Calculated properties

B27 TiSi was studied in DFT (PBEsol), where its line resistivity at 8 nm linewidth and 300 K (square cross-section) equals 55.3 micro-ohm cm. Sc3Se4 (scandium selenide) (Cmmm) was studied in DFT (PBEsol), where its line resistivity at 8 nm linewidth and 300 K (square cross-section) equals 42.6 micro-ohm cm. Within DFT (PBEsol), V8Rh intermetallic (R-3) is found to have a line resistivity at 8 nm linewidth and 300 K (square cross-section) of 28.3 micro-ohm cm. La5Ni2Al3 intermetallic (Cmcm) was studied in DFT (PBEsol), where its line resistivity at 8 nm linewidth and 300 K (square cross-section) equals 190.8 micro-ohm cm.